| Compound | Space group | System | Theory | Remark | Result |
|---|---|---|---|---|---|
| m-ZrO2 | - | hydrogen in an interstitial position, ground-state configuration in each charge state | HSE06 | it may have changed its form; not checked against measurements | thermodynamic transition level ε(+1/-1) relative to the valence band maximum under -2% biaxial strain in the (001) plane 4.084 eV |
| 2H-MoS2 (space group P63/mmc) doped with 2.3×10²¹ cm⁻³ niobium occupying 12.5% of the molybdenum sites | - | non-SOC calculation, bulk layered phase, ordered array of charge-neutral dopants, undoped lattice constants from r2SCAN+rVV10 | TASK on r²SCAN+rVV10 geometries | not checked against measurements | free-hole density normalized to the dopant density (p/N_dop) 1 |
| amorphous 1:3:6 indium-gallium-zinc oxide | - | O atom (bonded to 4 Zn; 3.33 Å from the defect) at interstitial H (charge +1; as a hydroxyl; nearest metals Zn at 2.4 Å, Zn at 2.5 Å, Zn at 2.5 Å, Zn at 2.6 Å and Ga at 2.8 Å) | r2SCAN | such values missed their lab check; a learned potential made the glass | NQCC C_Q for ¹⁷O 1.75 MHz; EFG asymmetry parameter η 0.47 |
| a-SiO2 (4.1 OH/nm²) | - | reaction O-H* + MoO2Cl2 → O-MoO2Cl* + HCl at a full inhibitor layer of (diethylamino)trimethylsilane (bound by SiMe3(NEt2) + H* → SiC3H9* + C4H11N; 2.8 per nm²), 10 Pa gas pressure, 1.45 nm² cell | transition-state theory on HSE06-D3(BJ)//r²SCAN+rVV10 | not checked against measurements; one patch of a glass that a learned potential made; the slab has a lower form; with estimated vibrations | log10 of the net rate per site in s⁻¹ at 250 °C, ignoring competing reactions -7.6; log10 of the net rate per site in s⁻¹ at 400 °C, ignoring competing reactions -6.2; log10 of the net rate per site in s⁻¹ at 550 °C, ignoring competing reactions -5.2 |
| a-Al2O3 (7.2 OH/nm²) | - | tricarbonyl(1,3-cyclohexadiene)ruthenium adsorbed, 10 Pa gas pressure, 1.11 nm² cell | transition-state theory on rev-vdW-DF2//r²SCAN+rVV10 | not checked against measurements; one patch of a glass that a learned potential made; the slab has a lower form | log10 of the equilibrium site occupancy (fraction of sites) by the intact molecule at 250 °C, neglecting reactions -7.6 |
| C | Fd-3m | As on C's site next to B on C's site, charge 0, atom: B with 3 C at 1.55 Å and 1 As at 1.78 Å, part of the defect | r²SCAN ΔSCF | such values missed their lab check, which had only other elements | B 1s core-level shift with respect to B_C in the -1 charge state 1.06 eV; initial-state term of ΔEB(B 1s) (reference: B on the C site, defect charge -1) 1.22 eV; final-state relaxation contribution to the B 1s BE shift (reference: B on the C sublattice at charge -1) -0.16 eV |
| hexagonal Zr | P6_3/mmc | oxygen in an interstitial position, O at its preferred site, with 6 Zr in its coordination shell | r2SCAN | rough, from a coarse k-mesh | relaxation volume ΔV_rel 2.4 Å³ |
| cubic Si | Fd-3m | B substituting for Si at the (111) coherent twin boundary, charge state 0, with its electron or hole retained, as under heavy doping | r²SCAN (VASP) | - | net atomic charge of B from Bader analysis, site nearest the fault plane -1.2 e; distance from B on the site closest to the fault plane to its nearest Si neighbor 2.086 Å; distance of the B atom from its nominal position when occupying the site nearest the fault plane 0.00 Å; QTAIM charge of B at a site remote from the fault -1.2 e; minimum B–Si distance far from the fault plane 2.078 Å; B off-site displacement (far from the fault plane) 0.00 Å |
| Si–H bond cleavage in Si(OH)2F-H by HF in aqueous solution | - | 3 additional explicit water molecules, 1 M etchant, associative mechanism | ωB97M-V/SMD//B3LYP-D4 | this method missed its lab check | Gibbs free energy of the reactant complex relative to the separated reactants at 25 °C 18.2 kJ mol⁻¹; ΔG‡(TS1) relative to separated reactants (Si–F formation + 2 H transfers, 25 °C) 33.5 kJ mol⁻¹; Gibbs energy of the addition intermediate at 25 °C measured from the isolated reactants 21.5 kJ mol⁻¹; Gibbs free energy ΔG at 25 °C of the second transition state, in which the Si–H bond breaks and hydrogen is transferred, referenced to infinitely separated reactants 71.2 kJ mol⁻¹; relative free energy of the product complex (PC) at 25 °C, with the sum of the isolated reactants set to zero -80.9 kJ mol⁻¹ |
| Ga2O3 with an amorphous structure | - | O atom (bonded to 3 Ga at 1.80 to 2.03 Å), quenched, defect-free, sample ID 1 | r2SCAN | such values missed their lab check; a learned potential made the glass; the sign means little, as η is near 1 | NQCC C_Q for ¹⁷O 3.08 MHz; EFG asymmetry parameter η 1 |
| free-standing (0001) film of 2 cation layers cut from hexagonal (P-3m1) La2O3 | - | bare slab, Miller indices for a 3.9 × 3.9 × 6.1 Å cell | r²SCAN+rVV10 | not checked against measurements | eff. coordination no., cation layer 1 from the surface, avg. of both faces 4.9 |
| clean (100) surface of TiN | - | tricarbonyl(trimethylenemethane)ruthenium adsorbed on a full inhibitor layer of ethanethiol (bound by EtSH → C2H5S* + ½ H2; 5.0 per nm²), less one molecule per cell,, 10 Pa gas pressure, 1.78 nm² cell | transition-state theory on r²SCAN+rVV10 | not checked against measurements; with estimated vibrations | log10 of the equilibrium site occupancy (fraction of sites) by the intact molecule at 250 °C, neglecting reactions -4.9 |